Calculated properties

crystal & space group & functional & E_form [eV/atom] \\
\hline
GdTiNbO6 & Pnc2 & r²SCAN & -3.38 \\